First-principles data

Ca2Pd3Al (space group R-3m) | r2SCAN | abs(CQ) for Pd: 180 MHz | highest Pd NQR frequency: 49.6 MHz | EFG tensor eigenvalue Vzz for Al: -2.21 ×10²¹ V/m² | asymmetry parameter η of the Al EFG tensor: 0.00 | abs(CQ) for Al: 7.83 MHz | highest Al NQR frequency: 2.35 MHz
Sr2MgCu (space group Amm2) | r2SCAN | abs(CQ) for Cu: 6.06 MHz | highest Cu NQR frequency: 3.23 MHz
CsTcF8 (space group P4/nmm) | r2SCAN | abs(CQ) for Tc: 32.9 MHz | highest Tc NQR frequency: 5.48 MHz
BiCrIrO6 (space group P4_2nm) | r²SCAN+U | abs(CQ) for Cr: 3.32 MHz | highest Cr NQR frequency: 1.66 MHz
NbNi3Al2 (space group P4/mmm) | r2SCAN | abs(CQ) for Al: 0.506 MHz | highest Al NQR frequency: 0.152 MHz
HfPtGa (space group P-62m) | r2SCAN | abs(CQ) for Ga: 11.1 MHz | highest Ga NQR frequency: 6.19 MHz
Ba2TaWO6 (space group Fm-3m) | r²SCAN+U | abs(CQ) for O: 2.19 MHz | highest O NQR frequency: 0.655 MHz
NaBiMgBr6 (space group P-31c) | r²SCAN+rVV10 | abs(CQ) for Bi: 18.9 MHz | highest Bi NQR frequency: 3.15 MHz | EFG tensor eigenvalue Vzz for Mg: -0.036 ×10²¹ V/m² | asymmetry parameter η of the Mg EFG tensor: 0.00 | abs(CQ) for Mg: 0.173 MHz | highest Mg NQR frequency: 0.052 MHz
Ca2HfVO6 (space group P21/c) | r²SCAN+U | abs(CQ) for Hf: 1165 MHz | highest Hf NQR frequency: 248 MHz | EFG tensor eigenvalue Vzz for V: 7.87 ×10²¹ V/m² | asymmetry parameter η of the V EFG tensor: 0.10 | abs(CQ) for V: 9.90 MHz | highest V NQR frequency: 2.12 MHz
trigonal LaSc3(BO3)4 | r2SCAN | abs(CQ) for Sc: 8.71 MHz | highest Sc NQR frequency: 1.86 MHz
Zr(HPO3)2 (space group P-3) | r²SCAN+rVV10 | abs(CQ) for H: 0.120 MHz | highest H NQR frequency: 0.090 MHz | EFG tensor eigenvalue Vzz for P: -3.20 ×10²¹ V/m² | asymmetry parameter η of the P EFG tensor: 0.00 | EFG tensor eigenvalue Vzz for O: 8.65 ×10²¹ V/m² | asymmetry parameter η of the O EFG tensor: 0.07
CaTaIr (space group P4/nmm) | r2SCAN | abs(CQ) for Ta: 1242 MHz | highest Ta NQR frequency: 266 MHz
C24H24MnN2O8 (space group P-1) | r²SCAN+rVV10 | abs(CQ) for Mn: 17.7 MHz | highest Mn NQR frequency: 4.81 MHz
ScMgInGa (space group Pmmm) | r2SCAN | abs(CQ) for Mg: 3.10 MHz | highest Mg NQR frequency: 0.880 MHz | EFG tensor eigenvalue Vzz for In: -11.4 ×10²¹ V/m² | asymmetry parameter η of the In EFG tensor: 0.87 | abs(CQ) for In: 213 MHz | highest In NQR frequency: 33.3 MHz
ScPd2Au (space group P4/mmm) | r2SCAN | abs(CQ) for Pd: 130 MHz | highest Pd NQR frequency: 39.0 MHz
CuMgRhO4 (space group Imma) | r²SCAN+U | abs(CQ) for Mg: 1.09 MHz | highest Mg NQR frequency: 0.327 MHz | EFG tensor eigenvalue Vzz for Rh: -8.29 ×10²¹ V/m² | asymmetry parameter η of the Rh EFG tensor: 1
ScAu4In (space group C2/m) | r2SCAN | abs(CQ) for In: 129 MHz | highest In NQR frequency: 20.1 MHz
V2MoCo (space group P4/mmm) | r2SCAN | abs(CQ) for Mo: 3.09 MHz | highest Mo NQR frequency: 0.926 MHz | EFG tensor eigenvalue Vzz for Co: 2.33 ×10²¹ V/m² | asymmetry parameter η of the Co EFG tensor: 0.00 | abs(CQ) for Co: 23.7 MHz | highest Co NQR frequency: 5.08 MHz
Ba2CaPd4Ge3 (space group P-4m2) | r2SCAN | abs(CQ) for Ca: 3.93 MHz | highest Ca NQR frequency: 0.841 MHz
ZrCo6Sn6 (space group P6/mmm) | r2SCAN | abs(CQ) for Co: 59.8 MHz | highest Co NQR frequency: 12.3 MHz
NaAuIn2 (space group Cmcm) | r2SCAN | abs(CQ) for In: 90.0 MHz | highest In NQR frequency: 14.6 MHz
CaGaF5 (space group P2_12_12_1) | r2SCAN | abs(CQ) for Ga: 29.3 MHz | highest Ga NQR frequency: 14.9 MHz
ReBrCl3 (space group C2/m) | r²SCAN+rVV10 | abs(CQ) for Br: 345 MHz | highest Br NQR frequency: 175 MHz
K3Sr2TaO6 (space group C2/m) | r2SCAN | abs(CQ) for Ta: 342 MHz | highest Ta NQR frequency: 72.6 MHz